aqueous Si(OH)2F-OSi(OH)3 + H3PO4 reaction (Si–O cleavage, SiO2 cluster model), etchant 1 mol dm⁻³, 1 additional explicit solvent water, associative mechanism by LC-ωPBE-D3(BJ)/SMD//B3LYP-D4 (remark: this method missed its lab check; in ωB97M-V/SMD it lies below a neighboring minimum, so is no barrier from that side) -> ΔG of TS1 for Si-O bond formation at 25 °C with respect to the separate reactants 15.8 kJ/mol
cleavage of the Si–O bond by aqueous F⁻ in the SiF3-OSi(OH)3 cluster model of SiO2, associative pathway, 2 additional explicit waters, etchant concentration 1 mol/L by ωB97M-V/C-PCM//B3LYP-D4 (remark: this method missed its lab check; no saddle was found, so a constrained structure stands in for it) -> ΔG of TS1 for Si-F bond formation at 25 °C with respect to the separate reactants -0.4 kJ/mol
the aqueous oxidation of the Si-H bond of SiH3-H by ClO⁻, 3 further explicit waters, etchant at 1 mol/L, multistep oxidation by PBE0-D3(BJ)/SMD//B3LYP-D4 (remark: this method missed its lab check; no saddle was found, so a constrained structure stands in for it) -> ΔG of TS1 for Si-O bond formation at 25 °C with respect to the separate reactants 58.6 kJ/mol
the aqueous cleavage of the Si-Cl bond of Si(SiH3)3-Cl (a cluster model of silicon after a halogen's etch) by HF, 1 further explicit water, etchant at 1 mol/L, associative path by r2SCAN-D4/SMD//B3LYP-D4 (remark: this method missed its lab check; in ωB97M-V/SMD it lies below a neighboring minimum, so is no barrier from that side) -> Gibbs free energy difference ΔG at 25 °C of transition state 1 (Si-F formation accompanied by H transfer) with respect to the sum of the isolated reactants 42.0 kJ/mol
Ge–O bond cleavage of the Ge(GeH3)3–OGeH3 cluster (native GeOx model) by HF in water, associative pathway, 3 additional explicit waters, etchant concentration 1 mol/L by r2SCAN-D4/SMD//B3LYP-D4 (remark: this method missed its lab check; no saddle was found, so a constrained structure stands in for it) -> ΔG of TS1 for Ge-F bond formation at 25 °C with respect to the separate reactants 76.9 kJ/mol, Gibbs free energy of TS2 (Ge–O bond cleavage) relative to the separated reactants at 25 °C 25.2 kJ/mol
the aqueous cleavage of the Si-C bond of SiF3-CH=CH2 (a cluster model of a low-k film, as made or after a plasma) by OH⁻, 3 further explicit waters, etchant at 1 mol/L, associative path by ωB97M-V/SMD//B3LYP-D4 (remark: this method missed its lab check; no saddle was found, so a constrained structure stands in for it; in ωB97M-V/SMD it lies below a neighboring minimum, so is no barrier from that side) -> Gibbs free energy difference ΔG at 25 °C of transition state 1 (Si-O formation accompanied by H transfer) with respect to the sum of the isolated reactants 32.7 kJ/mol
the aqueous cleavage of the Si-H bond of Si(SiH3)F2-H (a cluster model of silicon) by HF with H3O⁺, 3 further explicit waters, etchant at 1 mol/L, its parts already together, associative path by ωB97M-V/C-PCM//B3LYP-D4 (remark: this method missed its lab check; in ωB97M-V/SMD it lies below a neighboring minimum, so is no barrier from that side) -> Gibbs free energy difference ΔG at 25 °C of transition state 1 (Si-F formation accompanied by H transfer) with respect to the sum of the isolated reactants 49.6 kJ/mol
wet-etch step in which H3PO4 cleaves the Si-O bond of Si(CH2OH)(OH)2-OSiH3, a cluster representing a low-κ film or a silane monolayer, in aqueous solution, associative pathway, 3 additional explicit waters, etchant concentration 1 mol/L by ωB97M-V/C-PCM//B3LYP-D4 (remark: this method missed its lab check; in ωB97M-V/SMD it lies below a neighboring minimum, so is no barrier from that side) -> ΔG of TS1 for Si-O bond formation at 25 °C with respect to the separate reactants 55.2 kJ/mol
H2PO4⁻-induced Si–O bond scission in Si(CH3)2(OH)–OSiH3 (low-k OSG cluster model) in aqueous solution, associative pathway, 3 additional explicit waters, etchant concentration 1 mol/L by ωB97M-V/C-PCM//B3LYP-D4 (remark: this method missed its lab check; in ωB97M-V/SMD it lies below a neighboring minimum, so is no barrier from that side) -> Gibbs free energy difference ΔG at 25 °C of transition state 1 (Si-O formation accompanied by H transfer) with respect to the sum of the isolated reactants 90.6 kJ/mol
Ge-Si bond oxidation by H2O2 + HCl in water (SiGe, cluster model GeH(OH)2-SiH3), extra explicit H2O: 3, etchant: 1 M and preassociated, oxidation: multistep by ωB97M-V/C-PCM//B3LYP-D4 (remark: this method missed its lab check; in ωB97M-V/SMD it lies below a neighboring minimum, so is no barrier from that side) -> G_rel of the 1st TS (Si–O formation with 2-fold H transfer, 25 °C, separated reactants as reference) 36.3 kJ/mol
Si-O bond of Si(OH)2-O in the Si(OH)2O(SiH2O)3 ring broken by aqueous HF, as a cluster model of SiO2, associative pathway, 3 additional explicit waters, etchant concentration 1 mol/L by r2SCAN-D4/SMD//B3LYP-D4 (remark: this method missed its lab check) -> G_rel of the 1st TS (Si–F formation with 3-fold H transfer, 25 °C, separated reactants as reference) 49.2 kJ/mol, relative free energy ΔG of the adduct IM1 at 25 °C (separated reactants taken as zero) 16.6 kJ/mol, second-intermediate free energy referenced to the free reactants (adduct, 25 °C) 29.6 kJ/mol, ΔG‡ for H transfer via TS3 measured from the separated reactants at 25 °C 37.4 kJ/mol, Gibbs free energy change for forming the third intermediate (adduct) from the isolated reactants at 25 °C 42.9 kJ/mol
aq. HO2⁻ oxidation of Si(OH)3-Ge(GeH3)3 (Si-Ge bond, cluster model for SiGe), stepwise oxidation mechanism, 3 additional explicit waters, etchant concentration 1 mol/L by LC-ωPBE-D3(BJ)/SMD//B3LYP-D4 (remark: this method missed its lab check) -> ΔG of TS1 for Si-O bond formation at 25 °C with respect to the separate reactants 22.4 kJ/mol, free energy ΔG of the reaction intermediate referenced to infinitely separated reactants (adduct, 25 °C) 2.3 kJ/mol, Gibbs free energy change from the free reactants to the second transition state (Ge–O bond forms as the Si–Ge and O–O bonds break and hydrogen is transferred) at 25 °C 31.5 kJ/mol, relative Gibbs energy of the post-reaction complex (25 °C, separated reactants as zero) -446.2 kJ/mol
the aqueous cleavage of the Ga-N bond of Ga(OH)F(H2O)-NHGa(OH)2(H2O) (a cluster model of GaN) by HF with H3O⁺, 3 further explicit waters, etchant at 1 mol/L, its parts already together, a path on which the metal first binds the new group by ωB97M-V/C-PCM//B3LYP-D4 (remark: this method missed its lab check; in ωB97M-V/SMD it lies below a neighboring minimum, so is no barrier from that side; includes the metal's uptake of water; the metal may hold too few waters; forms with a further bridge, which can be much lower, were left out) -> ΔG of TS1 for Ga-F bond formation at 25 °C with respect to the separate reactants -48.8 kJ/mol
aqueous ZrF3-OZr(OH)3 + H3PO4 reaction (Zr–O cleavage, ZrO2 cluster model), 3 additional explicit water molecules, 1 M etchant, pathway in which the metal first binds the incoming group by r2SCAN-D4/SMD//B3LYP-D4 (remark: this method missed its lab check; includes the metal's uptake of water; the metal may hold too few waters; forms with a further bridge, which can be much lower, were left out) -> ΔG of TS1 for Zr-O bond formation at 25 °C with respect to the separate reactants -89.8 kJ/mol, Gibbs free energy of the second transition state (H transfer) relative to the separated reactants at 25 °C -114.6 kJ/mol
wet-etch step in which aqueous F⁻ breaks the Ge-N bond of GeF3-NHGe(OH)3 (a surface cluster model of surface-oxidized germanium nitride), associative pathway, 3 additional explicit waters, etchant concentration 1 mol/L by r2SCAN-D4/SMD//B3LYP-D4 (remark: this method missed its lab check) -> ΔG of TS1 for Ge-F bond formation at 25 °C with respect to the separate reactants 8.4 kJ/mol, relative free energy ΔG of the adduct IM1 at 25 °C (separated reactants taken as zero) -58.8 kJ/mol, ΔG of TS2 vs. separated reactants (Ge–O formation, 25 °C) -41.6 kJ/mol, second-intermediate free energy referenced to the free reactants (adduct, 25 °C) -61.1 kJ/mol, TS3 Gibbs energy vs. free reactants (3 H transfers, 25 °C) -50.6 kJ/mol, Gibbs free energy change for forming the third intermediate (adduct) from the isolated reactants at 25 °C -110.0 kJ/mol
the aqueous cleavage of the W-O bond of WO2(OH)-OWO2OH (a cluster model of WO3) by H2O2 (keeping its O-O bond), 3 further explicit waters, etchant at 1 mol/L, a path on which the metal first binds the new group by r2SCAN-D4/SMD//B3LYP-D4 (remark: this method missed its lab check; includes the metal's uptake of water; the metal may hold too few waters; forms with a further bridge, which can be much lower, were left out) -> ΔG of TS1 for W-O bond formation at 25 °C with respect to the separate reactants -25.1 kJ/mol, Gibbs energy change at 25 °C from the separated reactants to the first intermediate (bond uncleaved, metal bearing a new group other than water) -45.4 kJ/mol, Gibbs free energy of the second transition state (H transfer) relative to the separated reactants at 25 °C -23.9 kJ/mol, ΔG(separated reactants → Int2) at 25 °C, with the bond still intact and a new ligand other than water on the metal -46.6 kJ/mol, ΔG(isolated reactants → TS3) at 25 °C with W-O bond breaking and H transfer in TS3 -34.7 kJ/mol
water-induced Si–H scission in SiH(OH)2-H under aqueous conditions, associative route in pure H₂O, 3 explicit waters in addition to the reactants by ωB97M-V/SMD//B3LYP-D4 (remark: this method missed its lab check; in ωB97M-V/SMD it lies below a neighboring minimum, so is no barrier from that side) -> Gibbs free energy difference ΔG at 25 °C of transition state 1 (Si-O formation accompanied by H transfer) with respect to the sum of the isolated reactants 75.1 kJ/mol
Si(OH)3-OSi(CH3)3 cluster (model of a silylated oxide or low-k film) undergoing Si-O bond scission by H3O⁺ acid hydrolysis in water, associative pathway, 3 additional explicit waters, etchant concentration 1 mol/L by LC-ωPBE-D3(BJ)/SMD//B3LYP-D4 (remark: this method missed its lab check; in ωB97M-V/SMD it lies below a neighboring minimum, so is no barrier from that side; probably too high, as the hydronium must stay beside the bond) -> G_rel of the 1st TS (Si–O formation with 2-fold H transfer, 25 °C, separated reactants as reference) 83.8 kJ/mol
gallium silicate model compound Si(OH)3-OGa(OH)2(H2O) undergoing H3PO4-facilitated Si–O hydrolysis in water, associative pathway, 3 additional explicit waters, etchant concentration 1 mol/L by r2SCAN-D4/SMD//B3LYP-D4 (remark: this method missed its lab check; includes the metal's uptake of water; the metal may hold too few waters; forms with a further bridge, which can be much lower, were left out) -> G_rel of the 1st TS (Si–O formation with 2-fold H transfer, 25 °C, separated reactants as reference) 28.4 kJ/mol, free energy ΔG of the reaction intermediate referenced to infinitely separated reactants (adduct, 25 °C) 9.6 kJ/mol, Gibbs free energy of TS2 (Si–O bond cleavage) relative to the separated reactants at 25 °C 25.8 kJ/mol
the aqueous cleavage of the Si-H bond of SiH(GeH3)(OH)-H (a cluster model of SiGe) by HF, 3 further explicit waters, etchant at 1 mol/L, associative path by PBE0-D3(BJ)/SMD//B3LYP-D4 (remark: this method missed its lab check; in ωB97M-V/SMD it lies below a neighboring minimum, so is no barrier from that side) -> G_rel of the 1st TS (Si–F formation with 2-fold H transfer, 25 °C, separated reactants as reference) 54.4 kJ/mol
aqueous oxidation of the Si-Si bond of SiH2-SiH2 in the ring SiH2(SiH2)4 (a cluster model of amorphous silicon) by peracetic acid, stepwise oxidation mechanism, 3 additional explicit waters, etchant concentration 1 mol/L by ωB97M-V/C-PCM//B3LYP-D4 (remark: this method missed its lab check; in ωB97M-V/SMD it lies below a neighboring minimum, so is no barrier from that side) -> G_rel of the 1st TS (Si–O formation with 3-fold H transfer, 25 °C, separated reactants as reference) 103.4 kJ/mol
the aqueous oxidation of the Ge-Si bond of Ge(OH)F2-SiH3 (a cluster model of SiGe) by H2O2, 3 further explicit waters, etchant at 1 mol/L, multistep oxidation by ωB97M-V/C-PCM//B3LYP-D4 (remark: this method missed its lab check; no saddle was found, so a constrained structure stands in for it) -> Gibbs energy of the first transition state relative to the separated reactants (Si-O forms, Ge-Si breaks and H transfer, 25 °C) 33.0 kJ/mol
Ge-O bond-breaking step in wet etching of SiGe (modeled by the GeH2(SiH3)-OH cluster) by liquid water, associative route in pure H₂O, 3 explicit waters in addition to the reactants by LC-ωPBE-D3(BJ)/SMD//B3LYP-D4 (remark: this method missed its lab check; in ωB97M-V/SMD it lies below a neighboring minimum, so is no barrier from that side) -> G_rel of the 1st TS (Ge–O formation with 2-fold H transfer, 25 °C, separated reactants as reference) 100.7 kJ/mol, Gibbs energy change from the separated reactants to transition state 2 (Ge–O bond scission accompanied by 2 hydrogen transfers) at 25 °C 100.2 kJ/mol
rupture of the Si-N bond of Si(NHSiH3)(NH2)2-NHSiH3 (cluster model of silicon nitride) in aqueous solution by the anion HO2⁻ with its O-O bond kept, associative pathway, 3 additional explicit waters, etchant concentration 1 mol/L by LC-ωPBE-D3(BJ)/SMD//B3LYP-D4 (remark: this method missed its lab check; in ωB97M-V/SMD it lies below a neighboring minimum, so is no barrier from that side) -> ΔG of TS1 for Si-O bond formation at 25 °C with respect to the separate reactants 39.7 kJ/mol
Si–N bond scission by N(CH3)4⁺/OH⁻ in water for the Si(NHSiH3)F2-NHSiH3 cluster model of silicon nitride, with 3 extra water molecules treated explicitly, 1 mol L⁻¹ preassembled etchant, via an associative pathway by PBE0-D3(BJ)/SMD//B3LYP-D4 (remark: this method missed its lab check; in ωB97M-V/SMD it lies below a neighboring minimum, so is no barrier from that side; the vibrations don't confirm a saddle) -> Gibbs free energy difference ΔG at 25 °C of transition state 1 (Si-O formation accompanied by H transfer) with respect to the sum of the isolated reactants 25.1 kJ/mol
wet-etch step in which aqueous F⁻ breaks the Sn-N bond of Sn(OH)3-NHSn(OH)3 (a surface cluster model of surface-oxidized tin nitride), 3 additional explicit water molecules, 1 M etchant, pathway in which the metal first binds the incoming group by ωB97M-V/C-PCM//B3LYP-D4 (remark: this method missed its lab check; includes the metal's uptake of water; the metal may hold too few waters; forms with a further bridge, which can be much lower, were left out) -> Gibbs free energy difference ΔG at 25 °C of transition state 1 (Sn-F formation accompanied by H transfer) with respect to the sum of the isolated reactants -87.1 kJ/mol
the aqueous cleavage of the Ge-Se bond of GeH2(OH)-SeGeH3 (a cluster model of GeSe) by HCl, 3 further explicit waters, etchant at 1 mol/L, its parts already together, associative path by PBE0-D3(BJ)/SMD//B3LYP-D4 (remark: this method missed its lab check; no saddle was found, so a constrained structure stands in for it) -> ΔG of TS1 for Ge-Cl bond formation at 25 °C with respect to the separate reactants 48.8 kJ/mol
aqueous Ga(OH)2(H2O)-NHGa(OH)2(H2O) + HF reaction (Ga–N cleavage, GaN cluster model), 3 additional explicit water molecules, 1 M etchant, pathway in which the metal first binds the incoming group by PBE0-D3(BJ)/SMD//B3LYP-D4 (remark: this method missed its lab check; includes the metal's uptake of water; the metal may hold too few waters; forms with a further bridge, which can be much lower, were left out) -> ΔG of TS1 for Ga-F bond formation at 25 °C with respect to the separate reactants 3.5 kJ/mol
Ge(GeH3)2(OH)-GeH3 as a germanium cluster model, Ge-Ge bond oxidized by H2O2(aq) with HF(aq), extra explicit H2O: 3, etchant: 1 M and preassociated, oxidation: multistep by PBE0-D3(BJ)/SMD//B3LYP-D4 (remark: this method missed its lab check; no saddle was found, so a constrained structure stands in for it) -> Gibbs free energy difference ΔG at 25 °C of transition state 1 (Ge-O formation accompanied by H transfer) with respect to the sum of the isolated reactants 51.8 kJ/mol
H3PO4 attack with Si–N bond breaking at the SiF2-NH site of a SiF2NH(SiH2NH) ring cluster representing silicon nitride in aqueous medium, associative pathway, 3 additional explicit waters, etchant concentration 1 mol/L by ωB97M-V/SMD//B3LYP-D4 (remark: this method missed its lab check; no saddle was found, so a constrained structure stands in for it) -> ΔG of TS1 for Si-O bond formation at 25 °C with respect to the separate reactants 34.3 kJ/mol
aqueous cleavage of the Si-O bond of Si(OH)3-OC2H5 (a cluster model of deposited SiO2) by water (helped by H3PO4), associative pathway, 3 additional explicit waters, etchant concentration 1 mol/L by ωB97M-V/C-PCM//B3LYP-D4 (remark: this method missed its lab check; in ωB97M-V/SMD it lies below a neighboring minimum, so is no barrier from that side) -> Gibbs free energy difference ΔG at 25 °C of transition state 1 (Si-O formation accompanied by H transfer) with respect to the sum of the isolated reactants 59.5 kJ/mol, G(TS3, Si-O breaking) − ΣG(isolated reactants) at 25 °C 66.6 kJ/mol
the aqueous oxidation of the Ge-Si bond of GeH2-Si on an edge of a ten-atom cage cut from silicon and capped with H, as on a (100) face, with Si elsewhere (a cluster model of SiGe) by H2O2, 3 further explicit waters, etchant at 1 mol/L, multistep oxidation by r2SCAN-D4/SMD//B3LYP-D4 (remark: this method missed its lab check; in ωB97M-V/SMD it lies below a neighboring minimum, so is no barrier from that side) -> G_rel of the 1st TS (Si–O formation with 2-fold H transfer, 25 °C, separated reactants as reference) 79.5 kJ/mol